Calculated properties

crystal  symmetry  theory  result
HfN$_6$Ti$_5$  C2/m, No. 12  r2SCAN  bulk resistivity at room temperature 23 μΩ cm
Cu$_{14}$Si$_4$Zn(100) slab  I-42d, No. 122  r2SCAN  surface energy 1.6 J/m^2
Cl$_2$GeTe  P2$_1$/m, No. 11  r²SCAN+rVV10  minimum plasma energy over polarizations 0.01 eV; ω$_p$,mid/ω$_p$,max (principal values) 0.93; total solar absorptance of a smooth, flat surface 68 %; daylight transmittance at a film thickness of 200 nm 0.00 %; localized surface plasmon resonance quality factor −ε$_1$/ε$_2$ at 555 nm 0.00; 555 nm reflectivity 34 %
TlAlSiO4  R3c  r2SCAN  magnetic moment 0.0 μB/atom